Simulation summary

* Sr2IrCu3Ge4 [P-4m2]: r²SCAN minimum copper–germanium bond distance d_min 2.48 Å, minimum iridium–germanium bond distance d_min 2.48 Å, minimum strontium–copper bond distance d_min 3.24 Å
* La4YS5 [I4/m]: r²SCAN minimum yttrium–sulfur bond distance d_min 2.79 Å, minimum lanthanum–sulfur bond distance d_min 2.92 Å